First-principles data

According to LDA, a neutral V_Ir center in face-centered cubic iridium (27-atom supercell) has a density of states N(E) averaged over approximately E_F ± 0.4 eV of 0.984 states/eV per atom.
At the GFN1-xTB (tight binding) level, Ti4CN in F222 shows a volume of 12.5 Å³ per atom.
At the PBEsol level, Cd₄LaNaP₄ in No. 10 shows a theoretical lowest direct band-gap energy E_dir of 0.850 eV.
According to LDA, a sheet of vanadium(III) oxide chloride in No. 59 (1L) has a work function Φ of 5.25 eV.
According to SevenNet-l3i5 (machine-learned potential), a neutral V_O center (site 3 of 3) in n = 2 Ruddlesden–Popper O₇Sr₃Ti₂ (pure-element reservoirs, 24-atom supercell) has a ΔE_f of 5.86 eV.
According to SevenNet-0 (machine-learned potential), MgNi₄O₈Zn in No. 82 has a maximum zone-centre phonon frequency ω_max of the modelled cell of 561.4 cm⁻¹.
At the PBEsol level, MoSi₂W in No. 164 shows an a of 3.097 Å, a c-axis length of 7.034 Å, a density of 9.549 g/cm³, an avg. NN distance r_NN of 2.503 Å and a shortest interatomic contact of 2.499 Å.
According to r2SCAN, a neutral V_Sn center (next to 4 Al, 1 Ga and 4 Mn) in AlGaMn₂Sn₂ in No. 99 (24-atom supercell) has an average outward displacement of the defect's nearest neighbors of -0.043 Å and a max. displacement of host atoms of 0.101 Å.
At the PBE+D3(BJ) level, a sheet of S₂Se₂SnV in No. 6 (1L) shows a net spin moment of 0.14 μB per atom.
At the PBEsol level, the (010) surface of PbBi in P21/m (13.4 Å film) shows a work function Φ of 3.98 eV.
At the PBEsol level, PdPt₃Sr₂ in No. 166 shows a density of states N(E) averaged over approximately E_F ± 0.4 eV of 0.548 states/eV per atom and an energy of mixing ΔE_mix (reference states: SrPt₂ and SrPd₂, both in space group Fd3̄m) of -4.367 meV/atom.
According to PBE, HfZrSn2Si4O16 in P-4m2 has a hole effective mass m_h* harmonically averaged over directions of 2.381 m₀ and an energy of mixing ΔE_mix (reference states: HfSnSi₂O₈ and ZrSnSi₂O₈, both in space group I4̄m2) of 0.176 meV/atom.
According to PBEsol, MgCdZn2O4 in Amm2 (remark: doubtful) has a static dielectric constant of 9.5.
According to EAM (force field), Ag₂W₃ in No. 69 has a softest optical mode frequency at q = 0 (negative if unstable) of 29.86 cm⁻¹.
At the PET-MAD-S 1.6+D3(BJ) (machine-learned potential) level, the (11-20) surface of NaYF4 in R-3m (7.7 Å film) shows a surface energy of 0.74 J/m^2.
According to MACE-MPA-0 (machine-learned potential), N₂TaW in No. 156 has a volume of 12.2 Å³ per atom.